When YCoC in P4_2/mmc is calculated with PBEsol, quasi-harmonic to first order, the axial thermal expansivity in the c direction at 300 K from DFT-PBEsol is 14.7 10⁻⁶/K.
When the L10 MnIr (110) surface in P4/mmm is calculated with r²SCAN, the WF is 4.8 eV.
When ScAg4 in I4/m is calculated with r²SCAN, the theoretical bandgap is 0.0 eV.
When Be3Te5 in P42/nnm is calculated with r2SCAN+rVV10, the mass density is 5.16 g/cm3 and the cohesive energy (E_coh) is 3.32 eV/atom.
When LuHfN2 in P4/nmm (without spin polarization) is calculated with r²SCAN, the mass density is 12.87 g/cm3, the cohesive energy (E_coh) is 7.06 eV/atom and the total density of states (TDOS) at EF is 0.207 per eV per atom.
When CuSiO3 in Pmma is calculated with r2SCAN+U, the rigidity modulus is 29 GPa and the Young's modulus (Y) is 73 GPa.
We ran r²SCAN on TiV2B4 in Immm and found that its ρ(300 K) for 8 nm × 8 nm wire from r2SCAN is 29.8 micro-ohm cm.
We ran r2SCAN+U on Hf3V4O16 in P-1 (no spin) and found that its formation energy is -2.9 eV/atom.
When YThH4 in I4_1/amd is calculated with PBEsol, the volume per atom is 12 Å³ per atom.
When ScTi4Ni4CuGe5 in R3m is calculated with HSE06, the theoretical smallest direct band-gap energy Eg,dir is 1.37 eV, the mass density is 6.55 g/cm3 and the E_hull (compound itself excluded from the hull) is 42 meV atom⁻¹.
When Ti2O3 in Pbcn is calculated with r2SCAN+U, the maximum local moment m_max is 0.68 Bohr magnetons, the magnetic polarization J is 0.00 T and the ferromagnetic stabilization energy relative to the lowest competing magnetic order is -12 meV per magnetic atom.
We ran HSE06 on MgIn2SiAs4 in I-4 and found that its theoretical bandgap is 1.2 eV.
When FeCrO3 in R3c (temperature: 300) is calculated with HSE06, the 4ph share of the total scattering rate of heat-carrying phonons at 300 K (HSE06 phonon BTE) is 3.7 % and the mean free path above which phonons carry half of the heat at 300 K (Boltzmann transport, HSE06) is 93.6 nm.
We ran r2SCAN with independent particles and HSE06's gap on Tl4ZnNb2O8 in C2/m and found that its Abbe coefficient is 14.1, its polarization anisotropy of the absorption onset is 0.53 eV, its ion-clamped dielectric constant within the independent-particle approximation (IPA) is 4.45, its theoretical maximum solar cell efficiency for a film 500 nm thick is 1.5 % and its α(589 nm) is 0.00 per μm.
When Y3HfInAlSi4 in Pm is calculated with r²SCAN, the net magnetic moment μ is 0.0 Bohr magnetons per atom.
We ran r2SCAN+rVV10 on the BaPo (10-10) surface in P6_3/mmc and found that its ionization potential is 4.6 eV.
When Ca3GeN3 in R-3 is calculated with r²SCAN, the formation energy is -1.0 eV/atom.
We ran r2SCAN+rVV10 on LiScAl2 in Fm-3m and found that its rigidity modulus is 35 GPa and its Young's modulus (Y) is 89 GPa.
When Hf2Mn3Co in P4_332 is calculated with r2SCAN, Reuss's bound at 300 K, the bulk modulus in the Reuss approximation at T = 300 K from the r2SCAN meta-GGA is 112.2 GPa.
We ran HSE06 on Be2BPN4 in Pmn2_1 (temperature: 300) and found that its lattice contribution to the thermal conductivity at 300 K, maximum over all directions (Boltzmann transport, HSE06) is 287.29 W/m·K, its average isotopically pure lattice thermal conductivity at 300 K (BTE, HSE06) is 266.89 W/m·K, its 4ph share of the total scattering rate of heat-carrying phonons at 300 K (HSE06 phonon BTE) is 1.3 %, its mean free path above which phonons carry half of the heat at 300 K (Boltzmann transport, HSE06) is 272.5 nm, its κL along a at 300 K (HSE06, BTE) is 287.29 W/m·K and its lattice contribution to the thermal conductivity along b at 300 K (Boltzmann transport, HSE06 hybrid functional) is 201.27 W/m·K.
We ran PBEsol on PtGeTe in Pca2_1 and found that its mass density is 10.71 g/cm3, its E_hull (compound itself excluded from the hull) is -98 meV atom⁻¹ and its total density of states (TDOS) at EF is 0.02 per eV per atom.
We ran r²SCAN on Mn2FeN3 in I4/mmm and found that its net magnetic moment μ is 0.0 Bohr magnetons per atom.
When ScIrGa in Cmcm is calculated with r²SCAN, the formation energy is -0.9 eV/atom.
We ran r2SCAN+U on the LiNiAsO4 (001) surface in Imma and found that its ionization potential is 7.5 eV.